Calculated properties

crystal & symmetry & system & method & remark & result \\
\hline
hexagonal HfCoAl & #189 & - & r²SCAN & - & E_form -0.5 eV/atom \\
Ga2AlB2As5 & R3m & (11-20) surface, 7.5 Å film & PBEsol & - & calculated band gap Eg 0.8 eV \\
rhombohedral BaSrRhGe & #160 & neutral missing barium atom (v_Ba), 28-atom supercell & r²SCAN & - & average nearest-neighbor outward relaxation at the defect site 0.028 angstrom; greatest distance moved by any host atom 0.148 angstrom \\
triclinic Mg4NiB15 & #1 & distant dopant pair & LDA & doubtful: it includes the strain energy of another functional's geometry & pair interaction energy (negative = attractive) -1.084 eV \\
KLuO2 & R-3m & neutral O vacancy, 28-atom cell & HSE06 & - & calculated largest energy gap near the Fermi level 3.341 eV; calculated ε(lowest unoccupied) − ε(highest occupied) 1.853 eV \\
(010)-oriented α-PbO2-type magnesium fluoride surface & - & film 8.3 angstroms in thickness & sX-LDA & - & valence band maximum below the vacuum level 11.0 eV \\
(110)-oriented cubic MgYPdAu surface & #216 & film 11.9 angstroms in thickness & rMS-RPBEl & doubtful: it includes the strain energy of another functional's geometry & γ_surf 1.0 J/m^2 \\
(100)-oriented orthorhombic ordered Ga0.5Al0.5As0.5Sb0.5 surface & #25 & film 10.5 angstroms in thickness & PBEsol & - & γ_surf 0.6 J/m^2 \\
monoclinic NiBF5 & #15 & substitutional chlorine on the fluorine site (Cl_F) (site 1 of 3), 1 of 20 replaced & HSE06 & not the ground state & calculated largest energy gap near the Fermi level 4.841 eV; calculated ε(lowest unoccupied) − ε(highest occupied) 4.841 eV; total magnetic moment per cell 8 μ_B; highest spin moment of any atom 1.804 μ_B \\
rhombohedral BaPtZnIn & #160 & - & HSE06 & - & density of states within about 0.2 eV of the Fermi energy 0.365 states/eV per atom; average electron speed at the Fermi level 5.988 10⁵ m/s \\
tetragonal ZrVCu2Ge4 & #99 & substitutional indium on the germanium site (In_Ge) (next to 4 Cu and 4 V), 1 of 16 replaced & HSE06 & - & density of states within about 0.4 eV of the Fermi energy 0.245 states/eV per atom \\
NpOSe & P4/nmm & - & LDA+U & doubtful & density of states within about 0.4 eV of the Fermi energy 0.831 states/eV per atom; degree of spin polarisation around EF 65.90 % \\
(010)-oriented monoclinic Y2ScAlO6 surface & #14 & film 5.5 angstroms in thickness & HSE12 & - & CBM depth below vacuum 2.0 eV \\
Cs2SrMgBi2 & P-4m2 & Li substituting for Mg, 1 in 4 & r2SCAN+D4 & - & total magnetic moment per cell 1 μ_B; highest spin moment of any atom 0.119 μ_B \\
TaVP2O10 & P4mm & - & r²SCAN & - & calculated density 4.641 g/cm³; mean NN distance 1.573 angstrom; unit-cell edge length a 6.290 angstrom; c-axis length 4.104 angstrom; average bond length from Ta to its 6 closest atoms 1.988 angstrom; average bond length from V to its 6 closest atoms 1.947 angstrom \\
tetragonal Pd5SnSe & #123 & neutral missing selenium atom (v_Se), 28-atom cell, μi = μi(pure element) & LDA & doubtful: it includes the strain energy of another functional's geometry & defect formation energy 2.2 eV \\
tetragonal Sr2Au3Al4Sb & #115 & neutral missing strontium atom (v_Sr), 30-atom cell, μi = μi(pure element) & MS1 & doubtful: it includes the strain energy of another functional's geometry & defect formation energy 3.0 eV \\
ScRhZn4 & F-43m & neutral Rh-on-Zn antisite, 24-atom cell & r²SCAN & - & average nearest-neighbor outward relaxation at the defect site 0.017 angstrom; greatest distance moved by any host atom 0.128 angstrom \\
triclinic AgCuGa2Te3Se & #1 & - & SevenNet-0 (machine-learned potential) & - & V/N 28 Å^3/atom \\
(010)-oriented orthorhombic ordered Mg0.2Hg0.8S0.2Te0.8 surface & #44 & film 9.1 angstroms in thickness & HSE06 & - & CBM depth below vacuum 3.9 eV \\
tetragonal PtPd2Cu9 & #123 & neutral missing copper atom (v_Cu) (site 3 of 4), 48-atom supercell & HSE06 & - & density of states within about 0.4 eV of the Fermi energy 0.246 states/eV per atom \\
Al2CO & I-42d & neutral H interstitial, 32-atom cell, from the pure elements & vdW-DF & doubtful: it includes the strain energy of another functional's geometry & defect formation energy 2.4 eV \\
orthorhombic Hf5In3 & #65 & neutral missing hafnium atom (v_Hf) (site 2 of 3), 32-atom supercell & PBEsol & - & density of states within about 0.4 eV of the Fermi energy 0.847 states/eV per atom \\
monoclinic Ta6WC7 & #12 & neutral missing carbon atom (v_C) (site 3 of 4), 56-atom supercell & r²SCAN & - & density of states within about 0.4 eV of the Fermi energy 0.331 states/eV per atom \\